DFT results

amorphous oxide with a metal composition of In:Ga:Zn = 5:1:3, O atom (bonded to 2 In and 2 Zn; 2.86 Å from the defect) at interstitial H (charge -1; as H on metal; nearest metals In at 2.0 Å, In at 2.0 Å, Zn at 2.4 Å, Zn at 2.8 Å and In at 3.6 Å) | LAK on r²SCAN geometries (remark: such values missed their lab check; a learned potential made the glass; usually not the lowest form at this charge) | ¹⁷O quadrupolar coupling constant C_Q: 1.66 MHz